{"formula": "dissociation of adsorbed HI into adsorbed H and I on Mo(110) with 10.7 preadsorbed O atoms per nm²", "case": "periodic surface cell of 1.12 square nanometres", "xc": "harmonic transition-state theory on RPBE//rev-vdW-DF2", "remark": "the layer has a lower arrangement that the search missed; any barrier to entering the layer is left out; the saddle is mainly another motion than the bond's breaking", "base-10 logarithm of the reaction probability per incident gas molecule at 300 °C, if not blocked by the layer": -3.9}
{"formula": "dissociation of adsorbed cyclo[CH2CH2CH2CH2CH2CH2] into cyclo[CH2CH2CH2CH2CH2CH]* and H* on Co(0001)", "xc": "RPBE//rev-vdW-DF2", "remark": "the reactant is unbound in this method, so this means little", "Ea from the adsorbed reactant [eV]": 1.18}
{"formula": "wurtzite AlN", "sg": "P63mc, No. 186", "case": "substitutional Li on the Al site, charge state -2, free-carrier scattering neglected, defect concentration 1 × 10²⁰ cm⁻³", "xc": "r2SCAN + T-matrix and Boltzmann transport", "remark": "this method missed its lab check on dopants that give free carriers; the defect's scattering is probably a little low", "average inverse relaxation time for phonon-defect scattering at 2 THz (force-constant change ΔK only) [ns⁻¹]": 0.25, "average inverse relaxation time for phonon-defect scattering at 3 THz (force-constant change ΔK only) [ns⁻¹]": 1.4, "average inverse relaxation time for phonon-defect scattering at 4 THz (force-constant change ΔK only) [ns⁻¹]": 5.0, "average inverse relaxation time for phonon-defect scattering at 6 THz (force-constant change ΔK only) [ns⁻¹]": 100, "average inverse relaxation time for phonon-defect scattering at 8 THz (force-constant change ΔK only) [ns⁻¹]": 130, "average inverse relaxation time for phonon-defect scattering at 12 THz (force-constant change ΔK only) [ns⁻¹]": 150}
{"formula": "BaPd2Sb2", "sg": "P4/nmm, No. 129", "case": "relaxed using the r2SCAN functional", "xc": "r2SCAN + SOC + Boltzmann transport with a constant mean free path", "remark": "the same calculation in r2SCAN missed its lab check; so anisotropic that a polycrystal's value can lie far from the mean", "weak-field ordinary Hall coefficient at 295 K with the magnetic field along the a axis [×10⁻¹⁰ m³/C]": -1.30, "RH (ordinary, B → 0, B ∥ c, T = 295 K, negative if electron-like) [×10⁻¹⁰ m³/C]": -1.57, "ordinary RH at 295 K (low-field limit, directional average, negative if electron-like) [×10⁻¹⁰ m³/C]": -1.39}
{"formula": "gas-phase EI fragmentation pathway SiF3Br + e⁻ → SiF2Br + F⁺ + 2e⁻", "xc": "B2GP-PLYP-D3(BJ)//ωB97X-D3(BJ)", "remark": "not checked against measurements", "thermodynamic threshold (T = 0 K) [eV]": 24.12}
{"formula": "amorphous In2O3", "case": "O atom (bonded to 4 In at 2.11 to 2.28 Å), defect-free, quenched sample 2", "xc": "r2SCAN meta-GGA", "remark": "such values missed their lab check; a learned potential made the glass", "C_Q(¹⁷O) [MHz]": 1.87, "EFG asymmetry parameter η": 0.74}
{"formula": "an antiparallel bilayer of PtSe2 sliding from AbC AcB to AbC BaC stacking", "case": "at -4% biaxial strain, sites lettered from the bottom, anions in capitals", "xc": "r2SCAN+rVV10", "remark": "not checked against measurements", "EDW (shear wall, FK model) [eV/nm]": 0.744, "γDW (tensile, Frenkel-Kontorova) [eV/nm]": 1.298, "FK-model width of a tensile domain boundary [nm]": 5.98}
{"formula": "amorphous oxide of In and Ga in the atomic ratio 1:1", "case": "Ga atom (bonded to 4 O; 3.98 Å from the defect) at an O vacancy holding one H (charge +1; as H on metal; the missing O was bonded to 2 In and 1 Ga; nearest metals Ga at 1.7 Å, In at 2.1 Å, In at 2.8 Å, Ga at 3.1 Å and Ga at 3.2 Å)", "xc": "LAK on r2SCAN geometries", "remark": "such values missed their lab check; a learned potential made the glass", "C_Q(⁷¹Ga) [MHz]": -9.4}
{"formula": "non-crystalline InGaZnO4 formed by cooling at 270 kelvin per picosecond", "case": "Ga atom (bonded to 5 O at 1.90 to 2.03 Å), defect-free, melt-quenched sample 1", "xc": "r2SCAN with semicore states", "remark": "such values missed their lab check; a learned potential made the glass", "C_Q(⁷¹Ga) [MHz]": 9.1}
{"formula": "elementary step C2H4_ad → 2 CH2_ad on Si-terminated NbSi2(10-12)", "xc": "harmonic transition-state theory on optB88-vdW//rev-vdW-DF2", "remark": "the same calculation in rev-vdW-DF2 missed its lab check on barriers", "200 °C forward rate constant, log10(k/s⁻¹)": 3.2, "300 °C forward rate constant, log10(k/s⁻¹)": 4.9, "400 °C forward rate constant, log10(k/s⁻¹)": 6.2, "common logarithm of the rate constant of the back reaction in s⁻¹ per site, at 300 °C and unit coverages": 1.5, "log10 of the reaction probability per incident gas molecule at 300 °C": -3.0}
{"formula": "clean Ni(110) surface after uptake of 11.8 H atoms/nm²", "case": "in-plane supercell area: 0.68 nm2", "xc": "RPBE//r2SCAN+rVV10", "remark": "its electronic state is in doubt; r2SCAN+rVV10 missed its lab check on level shifts", "WF [eV]": 4.47, "ΔΦ relative to the unmodified surface [eV]": 0.16}
{"formula": "hydrogen at the coincidence-lattice interface between Cu(111) and the C-terminated (-1-1-1) face of cubic 3C-SiC", "case": "one solute atom per 0.72 nm², with SiC strained -1.4% and -1.4% to fit a 13:9 surface-cell match at 13.9° rotation", "xc": "DFT (PBEsol)", "remark": "not checked against measurements; an idealized interface, with no sites tried inside the SiC", "impurity segregation energy at the preferred site with respect to an interstitial position in bulk Cu (negative = exothermic) [eV]": -0.20}
{"formula": "SiO2 on Si(001) under 1.5% biaxial tension", "case": "O atom (bonded to 2 Si at 1.63 to 1.65 Å with an angle of 132°; 3.4 Å from the defect's centre; 1.7 Å into the amorphous SiO2 from the interface) at an O vacancy (charge 0; 0.3 Å into the Si from the interface) in a stack", "xc": "r2SCAN ΔSCF on HSE06 geometries", "remark": "atoms' shifts narrowly missed their lab check; one small model of the interface", "ΔBE (O 1s, same atom, with defect minus without) [eV]": 0.03}
{"formula": "Si2CN4", "sg": "Aea2, No. 41", "case": "substitutional In on the Si site", "xc": "DD-RSH-CAM", "remark": "a lower state may be missing; this method missed its lab check on levels", "ZPL of the conduction-band-to-defect transition (initial charge state 0) [eV]": 5.81, "lattice relaxation energy for electron capture by the 0 charge state [eV]": 1.19, "average phonon energy for electron capture in charge state 0 [meV]": 100, "S (Huang–Rhys, lower bound) for e⁻ capture at q = 0": 12.0, "classical electron capture barrier for charge state 0 [eV]": 4.47, "luminescence peak if a centre of charge 0 captures an electron radiatively [eV]": 4.62}
{"formula": "the reactant complex of the gas-phase reaction Hf(CH3)2Cp2 + Si(OH)(OSiH3)3 → Hf(OSi(OSiH3)3)(CH3)Cp2 + CH4", "case": "singlet; second reactant: a molecular model of a lone silanol; surface modeled: silica", "xc": "PW6B95-D3(BJ)//ωB97X-D3(BJ)", "remark": "not checked against measurements", "relative enthalpy ΔH at 298 K (isolated reactants taken as zero) [kJ/mol]": -33.5}
{"formula": "Al3Sc", "sg": "Pm-3m, No. 221", "case": "substitutional La on the Sc site", "xc": "r2SCAN meta-GGA", "remark": "not checked against measurements", "solution energy of La relative to bulk La and bulk Sc [eV]": 1.37}